When the shifted (110) antiphase boundary in boron monophosphide (F$\bar{4}$3m) is calculated with HSE06 on r²SCAN geometries (remark: not checked against measurements), the fault energy is 1828 mJ/m². We ran LDA on r²SCAN geometries on the (10$\bar{1}$0) IDB* in cadmium(II) sulfide (P6$_3$mc) (remark: not checked against measurements) and found that its fault energy is 123 mJ/m².